{"compound": "bare Ru(0001)", "system": "surface Ru atom (bonded to 9 Ru, and to Si of the adsorbate; level with the adsorbate-free surface's top heavy atom; one of 2 alike) beside reacted SiI4 (split into Si (on Ru) and 4 × I (on Ru)), coverage 0.99 per nm²", "method": "PBEsol ΔSCF on r²SCAN+rVV10 geometries", "remark": "its lab check passed, but had no case like this; other products may be lower", "Ru 3d5/2 core-level binding energy (CLBE, Fermi-level reference, aligned to one measured peak) [eV]": 279.54, "Ru 3d5/2 CLS relative to the substrate component [eV]": -0.45}
{"compound": "Ru2Al3", "space_group": "I4/mmm, No. 139", "system": "nitrogen trapped by the ruthenium vacancy, nitrogen absorbed from gaseous N2 at a site bordered by 5 Al, counting the cost of creating the vacancy by moving one Ru to its elemental phase", "method": "DFT (r2SCAN)", "remark": "not checked against measurements", "solution energy E_sol excluding zero-point energy [eV]": 1.94, "ZPE-corrected solution energy [eV]": 1.96}
{"compound": "OH-covered Cu2O(100) (5.6 bridging OH per nm²), a model for native Cu oxide", "system": "reaction O-H* + Ru(tmm)(CO)3 → O-Ru(CO)3(tmm·H)* (Ru(tmm)(CO)3 = tricarbonyl(trimethylenemethane)ruthenium) at a full inhibitor layer of 3-hexyne (bound by hexyne + H* → C6H11*; 2.8 per nm²), surface cell area 1.43 nm², p = 10 Pa", "method": "transition-state theory on optB88-vdW//r²SCAN+rVV10", "remark": "not checked against measurements; the product can fall back, so it assumes a further step that takes 1 s; with estimated vibrations", "log10 of net reaction events per site per second at 150 °C, disregarding competing reactions": -32.2, "log10 of net reaction events per site per second at 250 °C, disregarding competing reactions": -28.7, "log10 of net reaction events per site per second at 350 °C, disregarding competing reactions": -26.3}
{"compound": "production of OH⁻ plus WCl5 by dissociative attachment of a free electron to vapor-phase WCl5(OH)", "method": "B2GP-PLYP-D3(BJ)//ωB97X-D3(BJ)", "remark": "not checked against measurements", "thermochemical threshold at 0 K [eV]": 1.28}
{"compound": "aqueous reaction H2O + H14OSi9 (SMILES O[Si]12[SiH2][SiH]3[SiH2][SiH]([SiH2][SiH]1[SiH2]3)[SiH2]2) → H16O2Si9 (SMILES O[Si]1(O)[SiH2][SiH]2[SiH2][SiH2][SiH2][SiH]([SiH2]2)[SiH2]1)", "system": "in pure water, 1 M undissociated molecules, continuum solvation only", "method": "DLPNO-CCSD(T)/CBS//B3LYP-D4 plus ωB97M-V/SMD solvation", "remark": "checked against only a few measurements", "reaction Gibbs energy ΔrG at 25 °C [kJ/mol]": -66.1}
{"compound": "amorphous In-Ga-Zn-O (In:Ga:Zn = 3:1:1)", "system": "Ga atom (with a share of the trapped electrons; neighbours O at 1.87, 1.94 and 2.11 Å; nearest metal Zn at 2.33 Å; 1.09 Å from the defect) at an O vacancy holding one H (charge -1; as H on metal; the missing O was bonded to 2 In and 1 Zn; nearest metals Ga at 1.1 Å, Zn at 1.8 Å, Zn at 2.0 Å, In at 3.3 Å and Zn at 3.4 Å)", "method": "LAK on r²SCAN geometries", "remark": "such values missed their lab check; a learned potential made the glass; it may ionize in a larger cell; metals trap two of the electrons, and in HSE06 such forms are almost never as stable as charge +1; the sign means little, as η is near 1", "⁷¹Ga quadrupolar coupling constant C_Q [MHz]": 36.3, "electric-field-gradient (EFG) asymmetry η": 0.99}
{"compound": "solid phase of WOCl4", "system": "chain structure, space group I4, 1 formula unit per primitive cell", "method": "r²SCAN+rVV10//rev-vdW-DF2", "remark": "the same calculation in rev-vdW-DF2 missed its lab check on differences between like compounds; melting and decomposition are ignored", "base-10 logarithm of the vapor pressure in Pa at 25 °C": -3.0, "base-10 logarithm of the vapor pressure in Pa at 75 °C": -0.3, "base-10 logarithm of the vapor pressure in Pa at 125 °C": 1.6, "base-10 logarithm of the vapor pressure in Pa at 175 °C": 3.1, "T_sub(P_vap = 1 Torr) [K]": 413}
{"compound": "anatase TiO2", "space_group": "I41/amd", "system": "Fe on Ti's site, charge +1, spin 3/2, about D2d symmetry, nucleus: Ti with 6 O at 1.88 to 2.01 Å, 3.04 Å from the atom with the most spin, mean of 4 alike", "method": "PBEsol on HSE06 geometries", "remark": "hardly checked against measurements for such a metal; a lower, rearranged state exists", "isotropic HFCC of titanium-47 [MHz]": -1.20, "axial component of the ⁴⁷Ti hyperfine tensor, (A∥ − a_iso)/2 [MHz]": -0.26}
{"compound": "product complex of the gas-phase ligand exchange Mo(CH2CHCH2)Cp(CO)2 + Si2H6 → MoHCp(CO)2 + CH2CHCH2SiH2SiH3", "system": "total electron spin 0", "method": "ωB97X-D3(BJ)", "length of the Mo–C bond that is cleaved in the reaction [Å]": 3.74, "Mayer bond order (MBO) of the Mo–C bond cleaved during the reaction": 0.00, "length of the Si–H bond that is cleaved in the reaction [Å]": 1.89, "Mayer bond order (MBO) of the Si–H bond cleaved during the reaction": 0.26, "Mo-H bond distance (bond that forms during the reaction) [Å]": 1.72, "Mo-H MBO (bond formed on reaction)": 0.57}
{"compound": "HfSiO4", "space_group": "I41/amd", "system": "Si on Hf's site next to a vacancy of O, charge +2, Cs symmetry, local vibrational mode: the 5th highest of 5, mostly of atoms other than the defect's Si, in a phonon gap", "method": "DFT (r2SCAN)", "remark": "its lab check passed, but had no case like this; may lie within the host's longitudinal optical band", "harmonic wavenumber ν̃ [cm-1]": 700, "harmonic wavenumber for ²⁸Si → ³⁰Si isotopic substitution at the Si atom of the defect [cm-1]": 699}
{"compound": "anatase TiO2:Sc (2 Sc replacing Ti, 1 O vacancy, 8-formula-unit cell)", "system": "space group P1, lowest-energy configuration sampled, fully relaxed at zero pressure, a ≤ b in the parent anatase frame, single domain, strain held fixed, 0 K", "method": "DFT-PBEsol", "remark": "the same calculation in r2SCAN+rVV10 missed its lab check; the anatase cell is probably only metastable; the anatase cell is partly reconstructed", "orientationally averaged static dielectric constant": 20.6, "static εr (E ∥ a)": 16.8, "b-axis static k value": 23.2, "static dielectric tensor component εcc": 21.9}
{"compound": "clean (100)-oriented TiN surface", "system": "C atom (in C3H9Si; bonded to 3 H and Si; one of 3 alike) of the adsorbed product of the step SiMe3(NMe2) → SiMe3* + NMe2*, surface concentration Γ = 0.86 nm⁻²", "method": "PBEsol ΔSCF on r²SCAN+rVV10 geometries", "remark": "not checked against measurements; the product may have lower forms; the hole is probably overscreened in this small cell", "C 1s core-level shift vs. C bound to 3 H and Si in gas-phase DMATMS after adding the work function of the adsorbate-free surface [eV]": -1.64}
{"compound": "ZrB2", "space_group": "P6/mmm, No. 191", "system": "AlB2-type crystal, [-12-10] shear loading on (10-10), cell otherwise free to relax", "method": "RPBE", "remark": "not checked against measurements", "engineering shear strain γm corresponding to the stress maximum [%]": 19.1}
{"compound": "gaseous AlOBr", "system": "name: bromooxoaluminium", "method": "PBE0-D3(BJ)//ωB97X-D3(BJ)", "remark": "not checked against measurements", "vertical IP [eV]": 9.92, "adiabatic IP [eV]": 9.65, "vertical first electron affinity [eV]": 1.08, "AEA [eV]": 1.85, "anion vertical detachment energy [eV]": 2.68}
{"compound": "diffusion of the Al vacancy along the Σ7 (321)[-111] symmetric tilt grain boundary in CsCl-type RuAl", "method": "RPBE", "remark": "not checked against measurements; not relaxed in its magnetic state", "excess migration barrier over bulk for the easiest direction [eV]": 0.00, "migration barrier in the easiest direction minus the bulk's, plus the segregation energy [eV]": -1.42}
{"compound": "amorphous Ta2O5 film surface with an areal OH density of 4.7/nm²", "system": "reaction O-[C3H9Si]* + HfCl4 → O-HfCl3* + [C3H9Si]Cl at a full inhibitor layer of (dimethylamino)trimethylsilane (bound by SiMe3(NMe2) + H* → SiC3H9* + C2H7N; 3.9 per nm²), less one molecule per cell,, 1.27 nm² periodic slab model", "method": "HSE06-D3(BJ)//r²SCAN+rVV10", "remark": "not checked against measurements; one patch of a glass that a learned potential made; the slab has a lower form", "transition-state energy relative to the separated reactants [eV]": 1.10, "activation barrier relative to the adsorbed state [eV]": 2.12, "energy of the adsorbed products relative to the separated reactants [eV]": 0.17, "energy of the separated products relative to the separated reactants [eV]": -0.13}